DFT results

harmonic transition-state theory on rev-vdW-DF2 run on *Al(CH3)3Cl + *ScCl2 → *Al(CH3)2Cl + *Sc(CH3)Cl2 on the mixed Al/Sc-terminated Al3Sc(111) surface (remark: this method missed its lab check on barriers; an adsorbate has partly split; the saddle is only one stage's, and another may be higher; DFT didn't follow the whole path) finished: log10(kf/s⁻¹) at 200 °C, per site at unit coverages = 10.7, log10(kf/s⁻¹) at 300 °C, per site at unit coverages = 11.0, log10(kf/s⁻¹) at 400 °C, per site at unit coverages = 11.2
ωB97M-V//ωB97X-D3(BJ) run on the gas-phase dissociation AlMe(OSiMe3)⁻ → AlMe + OSiMe3⁻ (remark: not checked against measurements) finished: reaction energy for dissociation at 0 K = 2.39 eV
LAK on r²SCAN geometries run on a-InGaZnO4 (cooling rate 270 K/ps), Zn atom (bonded to 4 O at 1.90 to 2.12 Å), non-defective cell, melt-quench realization 6 (remark: such values missed their lab check; a learned potential made the glass; the sign means little, as η is near 1) finished: electric quadrupole interaction constant C_Q(⁶⁷Zn) = 25.0 MHz
r²SCAN on r²SCAN+rVV10 geometries run on (2×2)-O/Ru(0001) (0.25 ML, hcp hollow), C atom (bonded to H, O and C, and to Ru of the surface) of intact adsorbed butanal, adsorbate coverage of 0.99 per nm² finished: net Bader charge of the carbon atom in the ground state = 0.41 e, Q_Bader of C (final state, incl. core-hole charge) = -0.51 e, number of electrons gained by the adsorbate on core-hole formation from Bader analysis, which overestimates the charge transfer = 0.82
scalar-relativistic Hartree-Fock run on free pair of neutral hydrogen and argon atoms, lowest electronic state found, classical scattering, repulsive part of the potential, vs. center-of-mass energy (remark: not checked against measurements) finished: transport cross section at 100 eV = 0.799 Å², transport cross section at 300 eV = 0.327 Å², transport cross section at 1000 eV = 0.0905 Å², transport cross section at 3000 eV = 0.0234 Å²
DFT (r2SCAN) run on O vacancy with 2 added H atoms near the amorphous Al2O3/bixbyite In2O3(001) interface, 0.0 Å from interface 1, on the bixbyite In2O3 side (remark: one site in one model; one charge is only metastable; the passivant doesn't stay bonded at the defect; its depth differs with its charge; the same calculation in HSE06 missed its lab check) finished: ε(+3/+2) above EV of bixbyite In2O3 = -0.34 eV
ωB97M-V//ωB97X-D3(BJ) run on gas-phase dissociative electron attachment e⁻ + GaCl(OiPr) → GaCl + OiPr⁻ (remark: not checked against measurements) finished: thermodynamic threshold energy at 0 K = -0.28 eV
DD-RSH-CAM run on zinc oxide, point defect Au_i (remark: a lower state may be missing; a further charge may be stable; this method missed its lab check) finished: maximum stable charge state, q_max = 3 e, lowest stable charge state = 0.00 e